- zinc-blende ZnTe: DD-r2SCANH calculated E_gap 2.50 eV; vs experiment: band gap 2.26 eV (298 K)
- BaTiNb2O8 in #164: DD-r2SCANH calculated E_gap 5.69 eV
- W3Cr in #65: HISS calculated E_gap 0.00 eV
- CsSrSb in #129: HSE06 calculated E_gap 1.87 eV
- Fe2CoNi3 in P2/m, on the lattice of Fe2CoPt3: HSE06 (remark: doubtful: the cell isn't fully relaxed) calculated E_gap 0.00 eV
- MgCu2GeSe4 in I-42m: HISS calculated E_gap 1.86 eV
- CuNb2S6 in P-1: HSE06 calculated E_gap 0.00 eV
- stannite Cu2ZnGeTe4: MN15 calculated E_gap 1.88 eV
- BaCdOSe in #186, biaxially strained by -0.75% in the (0001) plane: rMS-RPBEl calculated E_gap 1.90 eV
- Ca2ZnF6 in #164: r²SCAN calculated E_gap 6.23 eV
- La3Bi6SbAs2 in #12: HSE06 calculated E_gap 0.00 eV
- Zn2SSe in #122, biaxially strained by +1% in the (110) plane: DD-RSH-CAM calculated E_gap 3.24 eV
- scheelite-type YVO4 in I41/a: HSE03 calculated E_gap 4.05 eV; vs experiment: YVO4 (I41/amd): band gap 3.5 eV (host of activated phosphor)
- TaZrSi in Fmmm: HISS calculated E_gap 0.00 eV
- YScSe2 in R3m: r²SCAN calculated E_gap 0.00 eV
- magnesium metastannate in #11: GW (G0W0 from r2SCAN) calculated E_gap 3.94 eV; vs experiment: MgSnO3 (phase not stated): optical gap 3.38 eV (film, direct allowed, spray-deposited from 1:1 Mg:Sn solution, annealed at 500 C, Tauc plot)